DFT results

B-doped diamond (C) with N_B = 10^18.5 cm⁻³ and T_growth = 1100 °C | VASP (PBEsol with hybrid band edges) | log10 of the hole concentration in cm⁻³: 16.11 | solid solubility as log10(atoms/cm³): 18.23 | supersaturation Δμ: 0.124 eV
lithium-doped SnS with a dopant concentration of 10^18.5 cm⁻³, annealed at 250 °C after growth at 300 °C, an anion share of 1 and a hydrogen partial pressure of 10^−2 bar | Our DFT code (r2SCAN) (remark: hydrogen from H2 or its compound with the anion, whichever gives it the lower chemical potential) | log10 of the hole concentration in cm⁻³: 19.45 | solid solubility as log10(atoms/cm³): 20.16 | supersaturation Δμ: -0.319 eV
carbon-doped GaP with a dopant concentration of 10^19.2 cm⁻³, annealed at 375 °C after growth at 1000 °C, an anion share of 0.8 and a hydrogen pressure of 10^−1.5 bar | VASP (PBEsol) | log10 of the hole concentration in cm⁻³: 19.19 | acceptor level EA: 0.0392 eV | supersaturation Δμ: 1.43 eV
MoSe2 containing 10^20.7 Nb atoms/cm³, grown at 1100 °C and anion richness 0.7 (0 = anion-poor, 1 = anion-rich) | HSE06 defect energies with mass action | log10 of the hole concentration in cm⁻³: 20.70 | supersaturation Δμ: -0.164 eV
GaSb–GaAs alloy (20% GaAs) doped with Zn to 10^19.18 cm⁻³, grown at 550 °C, anion share 0.5 and a hydrogen partial pressure of 10^−1 bar, with a post-growth anneal at 450 °C | HSE (33% exact exchange) defect energies in mass action | log10 of the hole concentration in cm⁻³: 19.18 | log10 of the compensating charge concentration in cm⁻³: 12.4 | supersaturation Δμ: -0.453 eV
SnSe containing 10^18.1 Na atoms/cm³, grown at 300 °C and anion richness 1 (0 = anion-poor, 1 = anion-rich) | HSE (33% exact exchange) defect energies in mass action | log10 of the hole concentration in cm⁻³: 18.20 | supersaturation Δμ: -0.138 eV
as-grown Si:B (B concentration 10^20.7 cm⁻³, growth at 1200 °C) | VASP (PBEsol with hybrid band edges) | log10 of the hole concentration in cm⁻³: 20.70 | solid solubility as log10(atoms/cm³): 19.95 | supersaturation Δμ: 0.478 eV
Ge_(1−x)Si_x (x = 50%) doped with 10^17.9 cm⁻³ Ga and grown at 750 °C | Our DFT code (r2SCAN) | log10 of the hole concentration in cm⁻³: 17.81 | acceptor level EA: 0.0241 eV | supersaturation Δμ: -0.883 eV
magnesium-doped GaP with a dopant concentration of 10^17.35 cm⁻³, annealed at 550 °C after growth at 900 °C, an anion share of 0.4 and a hydrogen partial pressure of 10^−1 bar | VASP (PBEsol) | log10 of the hole concentration in cm⁻³: 17.31 | acceptor level EA: 0.0392 eV | supersaturation Δμ: -0.535 eV
beryllium-doped BAs with a dopant concentration of 10^19.3 cm⁻³, annealed at 900 °C after growth at 900 °C, an anion share of 1 and a hydrogen partial pressure of 10^−2 bar | VASP (PBEsol) | log10 of the hole concentration in cm⁻³: 19.30 | acceptor level EA: 0.0454 eV | supersaturation Δμ: -0.266 eV
as-grown Si:Ga (Ga concentration 10^19.6 cm⁻³, growth at 1200 °C) | VASP (PBEsol with hybrid band edges) | log10 of the hole concentration in cm⁻³: 19.60 | acceptor level EA: 0.0431 eV | supersaturation Δμ: -0.240 eV
boron-doped zinc-blende SiC (N_B = 10^17 cm⁻³, T_growth = 2000 °C, anion share = 1) | VASP (PBEsol) | log10 of the hole concentration in cm⁻³: 16.91 | log10 of the compensating charge concentration in cm⁻³: 15.3 | supersaturation Δμ: -1.26 eV
GaSb containing 10^20.53 Be atoms/cm³, grown at 700 °C and anion richness 1 (0 = anion-poor, 1 = anion-rich) | Our DFT code (r2SCAN) | log10 of the hole concentration in cm⁻³: 20.53
CuI:S (20% CuBr, [S] = 10^16.5 cm⁻³, growth temperature 350 °C, anion share 0.81) | VASP (PBEsol with hybrid band edges) | log10 of the hole concentration in cm⁻³: 18.93 | acceptor level EA: 0.382 eV | log10 of the compensating charge concentration in cm⁻³: 18.42 | solid solubility as log10(atoms/cm³): 19.02 | supersaturation Δμ: -0.216 eV
ZnTe containing 10^18 P atoms/cm³, grown at 1000 °C and anion richness 0.22 (0 = anion-poor, 1 = anion-rich) | Our DFT code (r2SCAN) | log10 of the hole concentration in cm⁻³: 18.21 | acceptor level EA: 0.0447 eV | solid solubility as log10(atoms/cm³): 20.43 | supersaturation Δμ: -1.19 eV
CdTe with 50% ZnTe, doped with 10^17.25 cm⁻³ Na, grown at 620 °C with anion share 1 | Our DFT code (r2SCAN) | log10 of the hole concentration in cm⁻³: 18.27 | acceptor level EA: 0.0472 eV | log10 of the compensating charge concentration in cm⁻³: 14.2 | supersaturation Δμ: -0.294 eV